DFT results

According to PBE+U, monoclinic CaSb2Co2O7 (C2, monoclinic) has a net magnetic moment μ of 0.00 μB/atom.